DFT results

| crystal | case | method | remark | result |
|---|---|---|---|---|
| amorphous InGaZnO4 of low density (5.53 g/cm³) | Ga atom (bonded to 4 O at 1.82 to 1.87 Å) (the 3rd highest in coupling of 3 such), defect-free, quenched sample 1 | HSE06 on r2SCAN geometries | such values missed their lab check; a learned potential made the glass | ⁷¹Ga C_Q 13.2 MHz |
| amorphous Ga2O3 | Ga atom (bonded to 5 O; 2.96 Å from the defect) at interstitial H (charge -1; as H on metal; nearest metals Ga at 1.6 Å, Ga at 2.4 Å, Ga at 2.6 Å, Ga at 2.9 Å and Ga at 2.9 Å) | HSE06 on r2SCAN geometries | such values missed their lab check; a learned potential made the glass; the structure isn't a minimum in HSE06; usually not the lowest form at this charge | ⁷¹Ga C_Q 5.8 MHz |
| In-Ga-Zn oxide (amorphous, 1:3:2 metal atomic ratio) | Ga atom (bonded to 4 O; 3.56 Å from the defect) at an O vacancy holding one H (charge +1; as H on metal; the missing O was bonded to 1 In, 1 Ga and 1 Zn; nearest metals Zn at 1.8 Å, In at 2.2 Å, Ga at 2.7 Å, Zn at 3.3 Å and Zn at 3.7 Å) | HSE06 on r2SCAN geometries | such values missed their lab check; a learned potential made the glass | ⁷¹Ga C_Q 25.2 MHz |
| amorphous In-Ga-Zn oxide (In:Ga:Zn = 3:1:2) | Ga atom (bonded to 5 O at 1.88 to 2.09 Å), defect-free, quenched sample 1 | HSE06 on r2SCAN geometries | such values missed their lab check; a learned potential made the glass | ⁷¹Ga C_Q -19.0 MHz |
| amorphous Ga-Zn-O with Ga:Zn = 1:2 | Ga atom (bonded to 4 O; to 5 O without the defect; 3.41 Å from the defect) at interstitial H (charge -1; as H on metal; nearest metals Zn at 1.6 Å, Zn at 1.8 Å, Ga at 2.8 Å, Ga at 2.9 Å and Ga at 3.1 Å) | LAK on r2SCAN geometries | such values missed their lab check; a learned potential made the glass; usually not the lowest form at this charge | ⁷¹Ga C_Q -12.7 MHz |
| In-Ga-Zn oxide (amorphous, 1:1:4 metal atomic ratio) | Ga atom (bonded to 5 O; 3.99 Å from the defect) at an O vacancy holding two H (charge 0; as two H on metals; the missing O was bonded to 1 Ga and 2 Zn; nearest metals Zn at 1.8 Å, Zn at 1.9 Å, Ga at 2.4 Å, Zn at 3.3 Å and Ga at 3.3 Å) | HSE06 on r2SCAN geometries | such values missed their lab check; a learned potential made the glass | ⁷¹Ga C_Q -12.2 MHz |
| In-Ga-Zn oxide (amorphous, 2:3:1 metal atomic ratio) | Ga atom (bonded to 4 O; 3.15 Å from the defect) at interstitial H (charge -1; as H on metal; nearest metals Zn at 1.6 Å, Ga at 2.6 Å, Ga at 2.7 Å, Ga at 3.1 Å and Ga at 3.1 Å) | r2SCAN | such values missed their lab check; a learned potential made the glass; usually not the lowest form at this charge | ⁷¹Ga C_Q -18.8 MHz; η (EFG) 0.19 |
| amorphous Ga-Zn-O with Ga:Zn = 2:1 | Ga atom (bonded to 4 O; 3.23 Å from the defect) at an O vacancy holding two H (charge +2; as one H on metal and a hydroxyl; the missing O was bonded to 3 Ga; nearest metals Ga at 1.6 Å, Ga at 2.0 Å, Ga at 2.3 Å, Zn at 3.1 Å and Ga at 3.2 Å) | HSE06 on r2SCAN geometries | such values missed their lab check; a learned potential made the glass | ⁷¹Ga C_Q 16.7 MHz |
| amorphous In-Ga-O with In:Ga = 1:2 | Ga atom (bonded to 4 O; 3.75 Å from the defect) at interstitial H (charge -1; as a hydroxyl; nearest metals In at 2.4 Å, In at 2.7 Å, In at 2.7 Å, In at 2.8 Å and In at 3.0 Å) | LAK on r2SCAN geometries | such values missed their lab check; a learned potential made the glass; it may ionize in a larger cell; metals trap two of the electrons, and in HSE06 such forms are almost never as stable as charge +1; includes a lasting rearrangement of the glass | ⁷¹Ga C_Q 14.6 MHz |
| amorphous In-Ga oxide (In:Ga = 1:1) | Ga atom (bonded to 5 O; 3.98 Å from the defect) at interstitial H (charge +1; as a hydroxyl; nearest metals Ga at 2.4 Å, In at 2.7 Å, Ga at 3.0 Å, Ga at 3.0 Å and In at 3.1 Å) | r2SCAN | such values missed their lab check; a learned potential made the glass | ⁷¹Ga C_Q 15.7 MHz; η (EFG) 0.38 |
| amorphous In-Ga-Zn oxide (In:Ga:Zn = 1:4:1) | Ga atom (bonded to 4 O; 2.34 Å from the defect) at an O vacancy holding one H (charge -1; as H on metal; the missing O was bonded to 3 Ga; nearest metals Ga at 1.5 Å, Ga at 1.6 Å, Ga at 2.1 Å, Ga at 2.7 Å and Ga at 3.4 Å) | r2SCAN | such values missed their lab check; a learned potential made the glass; metals trap two of the electrons, and in HSE06 such forms are almost never as stable as charge +1 | ⁷¹Ga C_Q -20.2 MHz; η (EFG) 0.51 |
| amorphous In-Ga-Zn oxide (In:Ga:Zn = 1:1:2) | Ga atom (bonded to 4 O; 3.62 Å from the defect) at an O vacancy holding two H (charge +2; as one H on metal and a hydroxyl; the missing O was bonded to 1 In and 3 Zn; nearest metals Zn at 2.0 Å, Zn at 2.0 Å, In at 2.1 Å, Zn at 2.4 Å and Zn at 3.6 Å) | LAK on r2SCAN geometries | such values missed their lab check; a learned potential made the glass; the sign means little, as η is near 1 | ⁷¹Ga C_Q -17.8 MHz |
| In-Ga-Zn oxide (amorphous, 5:1:3 metal atomic ratio) | Ga atom (bonded to 4 O at 1.82 to 1.86 Å), defect-free, melt-quenched sample 3 | r2SCAN with semicore states | such values missed their lab check; a learned potential made the glass | ⁷¹Ga C_Q -12.7 MHz |
| In-Ga-Zn oxide (amorphous, 2:1:1 metal atomic ratio) | Ga atom (bonded to 4 O at 1.84 to 1.89 Å), defect-free, melt-quenched sample 1 | LAK on r2SCAN geometries | such values missed their lab check; a learned potential made the glass | ⁷¹Ga C_Q 21.0 MHz |
| In-Ga-Zn oxide (amorphous, 4:1:1 metal atomic ratio) | Ga atom (bonded to 4 O; 3.29 Å from the defect) at interstitial H (charge -1; as H on metal; nearest metals In at 1.8 Å, In at 1.9 Å, Zn at 3.1 Å, In at 3.3 Å and Ga at 3.3 Å) | HSE06 on r2SCAN geometries | such values missed their lab check; a learned potential made the glass; usually not the lowest form at this charge | ⁷¹Ga C_Q -11.5 MHz |
| In-Ga-Zn oxide (amorphous, 4:2:3 metal atomic ratio) | Ga atom (bonded to 5 O at 1.83 to 2.06 Å), defect-free, melt-quenched sample 3 | LAK on r2SCAN geometries | such values missed their lab check; a learned potential made the glass | ⁷¹Ga C_Q -18.6 MHz |
| In-Ga-Zn oxide (amorphous, 1:2:1 metal atomic ratio) | Ga atom (bonded to 5 O at 1.83 to 2.25 Å), defect-free, melt-quenched sample 3 | r2SCAN | such values missed their lab check; a learned potential made the glass | ⁷¹Ga C_Q -25.6 MHz; η (EFG) 0.83 |
| amorphous In-Ga oxide (In:Ga = 1:5) | Ga atom (bonded to 4 O at 1.85 to 1.96 Å), defect-free, quenched sample 2 | LAK on r2SCAN geometries | such values missed their lab check; a learned potential made the glass | ⁷¹Ga C_Q 27.9 MHz |
| In-Ga-Zn oxide (amorphous, 2:1:2 metal atomic ratio) | Ga atom (bonded to 4 O; 3.61 Å from the defect) at an O vacancy (charge 0; the missing O was bonded to 1 In, 1 Ga and 2 Zn; nearest metals Zn at 1.6 Å, Ga at 1.8 Å, Zn at 1.8 Å, In at 2.9 Å and Zn at 3.4 Å) | HSE06 on r2SCAN geometries | such values missed their lab check; a learned potential made the glass | ⁷¹Ga C_Q -21.5 MHz |
| amorphous Ga-Zn-O with Ga:Zn = 1:1 | Ga atom (bonded to 4 O; 2.52 Å from the defect) at interstitial H (charge -1; as a hydroxyl; nearest metals Zn at 2.3 Å, Ga at 2.3 Å, Ga at 2.5 Å, Ga at 3.2 Å and Zn at 3.3 Å) | LAK on r2SCAN geometries | such values missed their lab check; a learned potential made the glass; it may ionize in a larger cell; metals trap two of the electrons, and in HSE06 such forms are almost never as stable as charge +1; includes a lasting rearrangement of the glass | ⁷¹Ga C_Q 29.3 MHz |
| In-Ga-Zn oxide (amorphous, 2:2:1 metal atomic ratio) | Ga atom (bonded to 5 O; 2.84 Å from the defect) at interstitial H (charge -1; as a hydroxyl; nearest metals Zn at 2.3 Å, Zn at 2.4 Å, Ga at 2.7 Å, Zn at 2.7 Å and Ga at 2.7 Å) | r2SCAN | such values missed their lab check; a learned potential made the glass; the structure isn't a minimum in HSE06; metals trap two of the electrons, and in HSE06 such forms are almost never as stable as charge +1 | ⁷¹Ga C_Q 11.1 MHz; η (EFG) 0.79 |
| amorphous In-Ga-O with In:Ga = 2:1 | Ga atom (bonded to 4 O; 2.86 Å from the defect) at interstitial H (charge -1; as H on metal; nearest metals Ga at 1.5 Å, Ga at 2.6 Å, Ga at 2.9 Å, In at 2.9 Å and In at 3.3 Å) | LAK on r2SCAN geometries | such values missed their lab check; a learned potential made the glass; usually not the lowest form at this charge; includes a lasting rearrangement of the glass; the sign means little, as η is near 1 | ⁷¹Ga C_Q 14.1 MHz |
| amorphous Ga-Zn oxide (Ga:Zn = 1:5) | Ga atom (bonded to 4 O; 3.47 Å from the defect) at interstitial H (charge -1; as H on metal; nearest metals Zn at 1.6 Å, Zn at 1.7 Å, Zn at 3.2 Å, Zn at 3.2 Å and Zn at 3.2 Å) | HSE06 on r2SCAN geometries | such values missed their lab check; a learned potential made the glass; usually not the lowest form at this charge | ⁷¹Ga C_Q 27.5 MHz |